According to N12, ScSr2SbO6 in No. 148 has a calculated smallest direct gap of 3.742 eV. According to r2SCAN+D4, potassium indium iodide (K2InI5) in No. 5 has a calculated smallest direct gap of 2.397 eV.